Simulation summary

Crystal, Space group, System, Method, Remark, Formation enthalpy [eV]
tetragonal Mo₃Nb, No. 123, "neutral vacant niobium site, 32-atom cell, Nb-rich", MS-B86bl, doubtful: it includes the strain energy of another functional's geometry, 4.6
La2PtPdP2, P-6m2, "neutral H interstitial, 24-atom cell, from the pure elements", vdW-DF3-opt1, doubtful: it includes the strain energy of another functional's geometry, 0.0
rhombohedral N₂Y₃, No. 166, "neutral nitrogen interstitial, 35-atom cell, N-rich", LDA, doubtful: it includes the strain energy of another functional's geometry, -3.5
monoclinic Ge₄Pd₂Sc₃, No. 12, "neutral vacant scandium site (13-fold site), 27-atom cell, from the pure elements", HSE, doubtful: it includes the strain energy of another functional's geometry, 3.6
cubic AgMgP, No. 216, "neutral vacant magnesium site, 24-atom cell, from the pure elements", WC, doubtful: it includes the strain energy of another functional's geometry, 2.0
HfPd2Ag, P4/mmm, "neutral Ag vacancy, 32-atom cell, from the pure elements", PET-OMat-S (machine-learned potential), -, 1.0
Sr3Al2Hf3O12, R3, "neutral Al vacancy (site 2 of 2), 40-atom cell, from the pure elements", GGA-PBEsol, -, 11.3
La2RhBi4, P-4m2, "neutral Bi vacancy (site 3 of 3), 28-atom cell, from the pure elements", GGA-PBEsol, -, 2.1
monoclinic Al₂AsB₄N₅, No. 8, "neutral vacant aluminum site (site 2 of 2), 24-atom cell, from the pure elements", AM05, doubtful: it includes the strain energy of another functional's geometry, 4.5
orthorhombic Ba₂Se₃, No. 36, "neutral vacant barium site, 30-atom cell, Se-rich", HSE, -, 0.2
trigonal Ge₆Hf₅Mo₅, No. 150, "neutral vacant molybdenum site (14-fold site), 32-atom cell, from the pure elements", MACE-MPA-0 (machine-learned potential), -, 0.6
tetragonal AlMg₂NaS₄, No. 121, "neutral vacant sodium site, 64-atom cell, from the pure elements", HSE, doubtful: it includes the strain energy of another functional's geometry, 4.1
hexagonal LaMgSn, No. 194, "neutral vacant magnesium site, 36-atom cell, from the pure elements", r²SCAN, doubtful: it includes the strain energy of another functional's geometry, 0.7
monoclinic Al₃GaIn₂N₆, No. 6, "neutral vacant indium site (site 2 of 2), 24-atom cell, from the pure elements", r²SCAN, -, 5.8
Ge2Si, I41/amd, "neutral Ge vacancy, 30-atom cell, Ge-rich", SCAN, -, 3.6
Mg3Y3AgCuZn, P-6, "neutral Mg-on-Y antisite, 27-atom cell, from the pure elements", HSE, doubtful: it includes the strain energy of another functional's geometry, 0.7
orthorhombic Cd₂HgMgTe₄, No. 38, "neutral vacant magnesium site, 32-atom cell, from the pure elements", r²SCAN, -, 3.9
FeNi5B6, Amm2, "neutral B vacancy (site 2 of 4), 36-atom cell, from the pure elements", GGA-PBEsol, -, 0.3
tetragonal CdCs₂MgP₂, No. 115, "neutral cesium interstitial, 24-atom cell, from the pure elements", LDA, doubtful: it includes the strain energy of another functional's geometry, 2.5
Pb8STe7, P-1, "neutral Te-on-Pb antisite (site 4 of 4), 32-atom cell, from the pure elements", SOGGA, doubtful: it includes the strain energy of another functional's geometry, 1.7
monoclinic HfSe₈TaZr₂, No. 10, "neutral vacant zirconium site (site 2 of 2), 24-atom cell, from the pure elements", HSE, doubtful: it includes the strain energy of another functional's geometry, 7.1
monoclinic NbO₁₂Ti₅, No. 12, "neutral vacant titanium site (site 2 of 3), 36-atom cell, from the pure elements", r2SCAN+D3(BJ), doubtful: it includes the strain energy of another functional's geometry, 10.7
GeBiSbTe4, P2, "neutral Sb-on-Bi antisite (site 1 of 2), 28-atom cell, from the pure elements", HSE, doubtful: it includes the strain energy of another functional's geometry, 0.3
Ca2HfPt4Ga3, P-4m2, "neutral Pt vacancy (site 2 of 3), 30-atom cell, from the pure elements", GGA-PBEsol, -, 2.0